DFT results

Calculations on MoN2 [P-6m2] with PBEsol yield a cell volume per atom of 9.3 A^3/atom.
With r2SCAN, we obtain for PtBiIn₃ [Cm] a cell volume per atom of 26.6 A^3/atom.